Simulation summary

| crystal | symmetry | system | theory | remark | result |
|---|---|---|---|---|---|
| bond-breaking step CH3CH(CH3)OH* → CH3C(CH3)OH* + H* on fluorine-precovered rhodium (111), 9.9 F nm⁻² | - | surface cell area 1.01 nm² | harmonic transition-state theory on RPBE//rev-vdW-DF2 | the barrier may be too high, as the path starts above the reactants' lowest state; only an estimate, as no saddle converged; may be too fast, as any rise to the separated fragments isn't counted | log10 kf(200 °C) in s⁻¹ -1.2; log10 kf(300 °C) in s⁻¹ 1.3; log10 kf(400 °C) in s⁻¹ 3.0 |
| InAl3P4 | P-43m, No. 215 | vanadium-on-indium substitution, ordered phase of the alloy | DD-RSH-CAM | less sure for a partly filled d or f shell; this method missed its lab check | trap level Et − Ev (-1/0) 1.85 eV; trap depth Ec − Et (-1/0) 0.70 eV |
| amorphous Ga2O3 | - | Ga atom (bonded to 5 O at 1.78 to 2.31 Å), defect-free, quenched sample 5 | LAK on r2SCAN geometries | such values missed their lab check; a learned potential made the glass | ⁷¹Ga quadrupolar coupling constant C_Q -28.0 MHz |
| the reaction Mo(acac)3* → Mo(acac)2* + acac* on Mo(110) precovered with 9.1 H per nm² | - | 1.75 nm² cell, acac: acetylacetonate | optB88-vdW//rev-vdW-DF2 | the same calculation in rev-vdW-DF2 missed its lab check on clean surfaces' barriers; it binds differently on the clean surface | transition-state energy relative to that on the clean surface, both referenced to the gas phase 0.71 eV |
| a bilayer of H-MoSeTe (Se-Mo-Te from the bottom) on H-MoSeTe (Te-Mo-Se from the bottom) in AbA BaB stacking | - | sites lettered from the bottom, anions in capitals | HSE06 on r2SCAN+rVV10 geometries | not checked against measurements | valence-band maximum (VBM) at Γ vs. vacuum above the slab -4.555 eV; share of the VBM partial charge density in layer 1 from the bottom 50 %; share of the VBM partial charge density in layer 2 from the bottom 50 %; K-point conduction-band minimum (CBM) measured from the upper-surface vacuum level -3.366 eV; contribution of layer 1 from the bottom to the conduction band minimum 50 %; contribution of layer 2 from the bottom to the conduction band minimum 50 % |
| HfO2 | Pca21 | Zr on Hf's site next to a vacancy of O, charge -1, spin 1/2, on the O site with 4 Hf at a mean 2.18 Å, about C1 symmetry, nucleus: Zr with 6 O at 2.10 to 2.42 Å, part of the defect and with the most spin | DFT-HSE06 | the electron may be partly the host's own | spin density integrated over the atom's Voronoi cell 0.383 electrons; atomic s spin population ρs (PAW sphere) 0.026 electrons; atomic d spin population ρd (PAW sphere) 0.247 electrons; f-orbital spin population in the atom's PAW sphere 0.001 electrons |
| shorted capacitor of wurtzite Al0.67Sc0.33N (0001) on Pt(111) and under Nb-ended NbN(111) | - | 8 cation planes thick, ordered alloy with zigzag chains of the rarer cation, fcc Pt and rock-salt NbN strained to fit the film, abrupt single-domain model, at the bottom electrode | PBEsol on r2SCAN+rVV10 geometries | the same calculation in r2SCAN+rVV10 missed its lab check; the top electrode is strained by up to 5.0%; a band edge is near the Fermi level in r2SCAN+rVV10, so carriers may spill into the film; includes any change in the interface's bonding | ΔΦB for electrons (P away from electrode − P toward electrode) -0.62 eV |
| a-Si3N4 with NH2 and NH surface densities of 4.3 and 4.3 nm⁻² | - | band of the Si-N stretch of NH2 bonded to Si (the lower in wavenumber of 2 such; one mode per cell) at the reacting site after the step N-H* + HfCl4 → N-HfCl3* + HCl, cell area 1.2 nm² | DFT-PBEsol | one small patch, and a learned potential made the glass; the product may have lower forms | average length of the stretching bonds 1.742 angstrom |
| H-terminated InN(0001) apart from the reaction site | - | reaction NH3(g) + C2H5* → NH2* + C2H6(g) (exchange with a surface group; the molecule's H atom bonds to the surface group's C atom, and the rest of the molecule stays on the surface) at a surface In atom, θ(H) = 3/4, H adsorbed on a neighbouring In atom, in-plane cell area 1.30 nm² | transition-state theory on RPBE//r2SCAN+rVV10 | not checked against measurements | log10 of the rate in s⁻¹ per unoccupied site for gas-phase reactant at 1 Torr crossing the barrier at 400 °C -0.9; log10 of the rate in s⁻¹ per unoccupied site for gas-phase reactant at 1 Torr crossing the barrier at 550 °C -0.3; log10 of the rate in s⁻¹ per unoccupied site for gas-phase reactant at 1 Torr crossing the barrier at 700 °C 0.1; log k (base 10, s⁻¹) referenced to the adsorbed state, T = 400 °C 2.9; log k (base 10, s⁻¹) referenced to the adsorbed state, T = 550 °C 4.5; log k (base 10, s⁻¹) referenced to the adsorbed state, T = 700 °C 5.7 |
| Ca adatom on a free-standing 1T-SnS2 monolayer with a nearest-neighbour S divacancy across the layer, one vacancy in the top and one in the bottom face | - | where the atom settles on the sheet | r2SCAN+rVV10 | - | Bader partial charge of calcium 1.52 e; local magnetic moment on the Ca atom from Hirshfeld partitioning 0.00 μ_B; net spin magnetization 0.0 μ_B; nearest-neighbor Ca–S distance 2.60 angstrom |
| clean AlN(10-10) surface | - | C atom (in C4H10Ga; bonded to 3 H and C; one of 2 alike) of reacted GaEt3 (split into C4H10Ga (on Al and N) and C2H5 (on Al)), θ = 1.08 nm⁻² | PBEsol ΔSCF on r2SCAN+rVV10 geometries | not checked against measurements; other products may be lower | shift in carbon 1s binding energy from that of carbon bonded to 3 H and one C in gaseous triethylgallium (TEG) 0.00 eV |
| α-cristobalite SiO2(101) with 4.9 single silanols per nm² | - | Ga atom (in a molecule with no bond to the surface; bonded to C) of intact adsorbed GaMe, coverage 0.61 per nm² | r2SCAN ΔSCF on r2SCAN+rVV10 geometries | not checked against measurements; at best metastable, as a reacted form is lower | core-level Ga 2p3/2 binding-energy shift (relative to Ga bonded to C in gaseous GaMe) -1.62 eV; initial-state part of the Ga 2p3/2 shift (relative to Ga bonded to C in gaseous GaMe) -0.42 eV; final-state (screening) part of the Ga 2p3/2 shift (relative to Ga bonded to C in gaseous GaMe) -1.20 eV |
| single O vacancy near where Al2O3 meets the In-terminated (001) face of InP | - | 3.3 Å into the amorphous Al2O3 from interface 2, the lower cation-terminated (001) face of InP against Al2O3, at a site bonded to 3 Al | HISS | one site in one model; a nearby site is lower; a lower state of another sort isn't counted; includes a wider rearrangement of the stack; a lower structure may be missing; the same calculation in HSE06 missed its lab check | effective correlation energy U (negative for negative-U behavior), charge state +1 -1.17 eV |
| amorphous InGaZnO_x (In/Ga/Zn molar ratio 2/1/3) | - | O atom (neighbours Zn at 1.95 Å (which has 4 O), Zn at 1.99 Å (4 O), Zn at 2.05 Å (4 O), Ga at 2.14 Å (4 O); 2.55 Å from the defect) at an O vacancy holding one H (charge +1; as H on metal; the missing O was bonded to 2 In, 1 Ga and 1 Zn; nearest metals Ga at 1.7 Å, In at 2.2 Å, In at 2.5 Å, Zn at 2.5 Å and Ga at 3.2 Å) | HSE06 on r2SCAN geometries | such values missed their lab check; a learned potential made the glass; the sign means little, as η is near 1 | NQCC C_Q for ¹⁷O 1.43 MHz; quadrupolar asymmetry parameter ηQ 0.93 |
| Ge–H bond of the SiGe model cluster GeH(SiH3)2–H oxidized by aqueous H2O2 in the presence of HF | - | 3 extra waters included explicitly, relative to the preassociated etchant at 1 M, single-step oxidation path | ωB97M-V/SMD//B3LYP-D4 | this method missed its lab check; probably too high, as this functional overestimates saddles with a long O-O bond | electronic energy of the transition state relative to the separated reactants (Ge-O forms, H-O forms, Ge-H breaks, O-O breaks and H transfer) 111.6 kJ/mol |
| MgAl2O4 spinel | Fd-3m | Y on Al's site | DD-RSH-CAM | the host's gap may be too wide | trap level Et − Ev (0/+1) 1.47 eV; trap depth Ec − Et (0/+1) 7.77 eV; trap level Et − Ev (-1/0) 8.95 eV; trap depth Ec − Et (-1/0) 0.29 eV |